Calculated properties

* LaYSbSe (P2/m): AM05 (remark: doubtful: it includes the strain energy of another functional's geometry) ΔE_mix vs. R-3m La2SbSe and R-3m Y2SbSe 33.14 meV/atom